{"compound": "c-boron phosphide", "system": "Cl at the P position, charge +2, no free-carrier scattering, 1e20 defects/cm³, 300 K, relaxation-time approximation", "method": "PBEsol (partly with r2SCAN force constants) + T-matrix and Boltzmann transport", "remark": "the same calculation in r2SCAN missed its lab check on dopants that give free carriers; from a small supercell, whose images affect the defect strongly", "phonon frequency (below which 50% of the heat is carried) [THz]": 3.0, "phonon mean free path (below which 50% of the heat is carried) [nm]": 710}
{"compound": "gaseous NbOCl2⁻", "system": "triplet, anion of: dichlorooxoniobium", "method": "PBE0-D3(BJ)//ωB97X-D3(BJ)", "remark": "the singlet is spin-contaminated, so the true gap may differ much; a ground state's spin is unsure", "electronic energy of the singlet relative to the triplet [eV]": 0.19}
{"compound": "rutile-type TiO2 with 1 Al on the Ti sublattice and 1 F on the O sublattice per 8-formula-unit cell", "system": "lowest arrangement found, (110) film at +2% biaxial strain, space group P1, the ideal rutile cell's axes a ≤ b, single domain at 0 K and fixed strain", "method": "GGA-PBEsol", "remark": "the same calculation in r2SCAN+rVV10 missed its lab check; the cell is polar, so this may be a frozen ferroelectric's response; undoped rutile TiO2 comes out much too soft", "lowest principal static permittivity": 72.3, "middle principal static permittivity": 113, "highest principal static permittivity": 206}
{"compound": "single S atom on freestanding pristine hexagonal 2L-SiO2", "system": "at the transition state for passing through", "method": "RPBE-D3(0) on r2SCAN+rVV10 geometries", "net spin moment [μB]": 2}